Calculated properties

crystal  space group  case  theory  CO adsorption energy (HSE06) [eV]
monoclinic MoGeAs(20-1)  C2/m, #12  -  the study of adsorption in HSE06 (starting from r2SCAN's structures)  -1.126
monoclinic Cu2PbO2(001)  C2/c, #15  -  the study of adsorption in HSE06 (starting from r2SCAN's structures)  -0.23
monoclinic MgP4(100)  P21/c, #14  -  the study of adsorption in HSE06 (starting from r2SCAN+rVV10's structures)  -0.37
orthorhombic SnCd2GeN4(010)  Pmn21, #31  -  the study of adsorption in HSE06 (starting from r2SCAN's structures)  -0.54
rhombohedral Sc2SiTe(10-14)  R-3m, #166  -  the study of adsorption in HSE06 (starting from r2SCAN's structures)  -0.69
monoclinic Zr4Sc5N10(010)  C2/m, #12  -  the study of adsorption in HSE06 (starting from r2SCAN's structures)  -1.303
Ca5Al2Sb6  Pbam  (041) surface  the study of adsorption in HSE06 (starting from r2SCAN's structures)  -0.27
tetragonal Ga4GeSb2Se(102)  I-42m, #121  -  the study of adsorption in HSE06 (starting from r2SCAN+rVV10's structures)  -0.24